{"compound": "free-standing (110) slab of tetragonal (P42/nmc) ZrO2 with 4 cation layers", "system": "indices referred to a 3.6 × 3.6 × 5.2 Å cell, in-plane lattice parameters optimized, as-cut areas used, clean surfaces, symmetry-constrained", "method": "r²SCAN+rVV10", "remark": "not checked against measurements", "bulk energy of the parent phase with respect to monoclinic P21/c bulk [meV per cation]": 60.9}
{"compound": "freestanding (101)-oriented HfO2 thin film 8 cation layers thick, cut from the ferroelectric orthorhombic Pca2_1 phase", "system": "polar direction [001], HCl taken up on top and bottom (3 each per 36 Å² cell), faces identified by the polarization of the freshly cut slab", "method": "r²SCAN on r²SCAN+rVV10 geometries", "remark": "not checked against measurements", "bulk energy of the parent phase with respect to monoclinic P21/c bulk [meV per cation]": 61.7}
{"compound": "a free-standing (101) film of 5 cation layers cut from tetragonal (P42/nmc) Hf0.5Zr0.5O2", "system": "indexed on a 3.6 × 3.6 × 5.2 Å cell, Hf and Zr in alternate planes, with 2 H2O taken up on each face per 45 Å² cell", "method": "PBEsol on r²SCAN+rVV10 geometries", "remark": "not checked against measurements", "bulk energy of the parent phase with respect to monoclinic P21/c bulk [meV per cation]": 106.6}